According to r²SCAN+rVV10, C2H9N4NaO3S in P-1 has a conduction-band effective mass of 10.00 m₀.
At the r²SCAN+rVV10 level, Rb$_2$SeBr$_4$Cl$_2$ in I4/mmm shows a conduction-band effective mass of 0.42 m₀.